DFT results

## amorphous InGaZnO4 (a-InGaZnO4), O atom (of a hydroxyl; neighbours In at 2.19 Å (which has 6 O), In at 2.21 Å (5 O), In at 2.30 Å (5 O); H at 0.971 Å; 0.97 Å from the defect) at an O vacancy holding two H (charge +2; as one H on metal and a hydroxyl; the missing O was bonded to 2 Ga and 1 Zn; nearest metals Ga at 2.0 Å, Zn at 2.1 Å, Ga at 2.5 Å, Ga at 3.1 Å and In at 3.4 Å)
LAK ΔSCF on r²SCAN geometries results
remark: a learned potential made the glass; without the cell's charged background, about 0.2 eV higher per unit of positive charge
O 1s core-level binding energy shift relative to the O average in the defect-free film: 1.76 eV

## amorphous oxide with a metal composition of In:Ga:Zn = 2:2:1, O atom (neighbours Ga at 1.86 Å (which has 4 O), Ga at 1.88 Å (4 O), In at 2.18 Å (5 O)), defect-free, quenched sample 6
HSE06 ΔSCF on r²SCAN geometries results
remark: not checked against measurements; a learned potential made the glass
O 1s core-level binding energy shift relative to the O average in the defect-free film: 0.22 eV

## amorphous oxide with a metal composition of In:Ga:Zn = 2:1:2, O atom (neighbours Ga at 1.82 Å (which has 4 O), Zn at 2.01 Å (4 O), In at 2.08 Å (4 O); 2.77 Å from the defect) at an O vacancy (charge +2; the missing O was bonded to 1 Ga and 3 Zn; nearest metals Ga at 2.1 Å, Zn at 2.2 Å, Zn at 2.3 Å, Zn at 2.7 Å and Zn at 3.2 Å)
HSE06 ΔSCF on r²SCAN geometries results
remark: not checked against measurements; a learned potential made the glass; includes a lasting rearrangement of the glass; without the cell's charged background, about 0.2 eV higher per unit of positive charge
O 1s core-level binding energy shift relative to the O average in the defect-free film: 0.60 eV

## Si(100)-(2×1), with one Cl on each dimer atom, O atom (in C2H4O; bonded to C, and to Si of the surface) of reacted MeCHO (inserted into a surface Si-Si bond), coverage 0.85 per nm²
PBEsol ΔSCF on r²SCAN+rVV10 geometries results
remark: not checked against measurements; other products may be lower
core-level O 1s binding-energy shift (relative to O bonded to C in gaseous MeCHO): -1.35 eV

## amorphous Ga-Zn oxide (Ga:Zn = 1:5), O atom (neighbours Zn at 1.96 Å (which has 4 O), Zn at 2.03 Å (4 O), Zn at 2.05 Å (4 O), Zn at 2.10 Å (4 O)), defect-free, quenched sample 2
r²SCAN ΔSCF results
remark: not checked against measurements; a learned potential made the glass
O 1s core-level binding energy shift relative to the O average in the defect-free film: -0.20 eV

## amorphous oxide with a metal composition of In:Ga:Zn = 1:1:2, O atom (neighbours Ga at 1.79 Å (which has 4 O), Zn at 1.86 Å (4 O), Zn at 1.95 Å (3 O); 2.41 Å from the defect) at an O vacancy holding two H (charge 0; as two H on metals; the missing O was bonded to 1 In, 1 Ga and 2 Zn; nearest metals In at 1.9 Å, Zn at 2.4 Å, Zn at 2.4 Å, Ga at 2.7 Å and Zn at 3.4 Å)
LAK ΔSCF on r²SCAN geometries results
remark: not checked against measurements; a learned potential made the glass; includes a lasting rearrangement of the glass
O 1s core-level binding energy shift relative to the O average in the defect-free film: 0.25 eV

## clean a-Al2O3 slab, O atom (bonded to 2 H, and to Al of the surface; donating an H bond to O) of intact adsorbed H2O, coverage 0.90 per nm²
PBEsol ΔSCF on r²SCAN+rVV10 geometries results
remark: not checked against measurements; one small patch, and a learned potential made the glass; at best metastable, as a reacted form is lower
O 1s core-level shift with respect to O bound to 2 H atoms in gaseous H2O: -0.01 eV

## amorphous HfO2 film with TiN(001) top and bottom electrodes and 5.2 × 10¹⁴ cm⁻² of extra oxygen, O atom (bonded to 1 Si at 1.66 Å and 2 Hf at 2.09 to 2.17 Å; bonded to the added Si; 3.9 Å into the amorphous HfO2 from the electrode's outer plane) at Si on Hf's site (3.1 Å into the amorphous HfO2 from the electrode's outer plane) in a stack
LAK ΔSCF on r²SCAN geometries results
remark: atoms' shifts narrowly missed their lab check; one small model of the interface; the stack has a lower, rebuilt form; the shift's zero is unsure by a few tenths of an eV
O 1s BE shift (reference: mean peak position in defect-free amorphous HfO2, 3–5.5 Å from the metal): 0.37 eV

## HfO2/SiO2 doped with Al on (001)-oriented Si, O atom (bonded to 2 Si at 1.63 to 1.65 Å with an angle of 147°; 1.6 Å from the defect's centre; 0.1 Å into the Si from the Si/SiO2 interface at the channel's upper face) at a Si dangling bond (backed by two Si and one O) (charge 0; spin moment 1 μB; 0.6 Å into the Si from the Si/SiO2 interface at the channel's upper face) in a stack
PBEsol ΔSCF on HSE06 geometries results
remark: atoms' shifts narrowly missed their lab check; one small model of the interface; the mean of any spin-split line
ΔE_B(O 1s) relative to the same atom in the defect-free system: -0.08 eV

## m-zirconia, cadmium substitutional on zirconium (Cd(Zr)), charge 0, atom: O with 1 O at 1.48 Å and 2 Zr at 2.13 to 2.31 Å, 3.1 Å from the defect
HSE06 ΔSCF on r²SCAN geometries results
remark: such values missed their lab check
O 1s core-level shift relative to the same site in the perfect crystal: 2.98 eV
ΔE_B(O 1s) relative to the perfect-crystal O site average: 2.73 eV

## alpha-quartz SiO2 (space group P3221), As on Si's site, charge +1, atom: O with 1 As at 1.68 Å and 1 Si at 1.68 Å, 1.7 Å from the defect
r²SCAN ΔSCF results
remark: such values missed their lab check
O 1s binding energy shift with respect to the pristine bulk: 2.04 eV
initial-state contribution to the O 1s core-level shift relative to the perfect crystal: 2.52 eV
final-state relaxation contribution to the O 1s BE shift from the perfect-lattice value: -0.48 eV

## HZO (HfZrO4) (space group Pc, monoclinic), hydrogen-aluminum pair (H(i)–Al(Zr)), polar orthorhombic phase, Hf and Zr in alternate (001) planes, charge -2, atom: O with 1 Al at 2.00 Å, 2 Hf at 2.10 to 2.24 Å and 1 Zr at 2.39 Å, 2.0 Å from the defect
HSE06 ΔSCF on r²SCAN geometries results
remark: such values missed their lab check
O 1s core-level shift relative to the same site in the perfect crystal: -0.58 eV
ΔE_B(O 1s) relative to the perfect-crystal O site average: -0.35 eV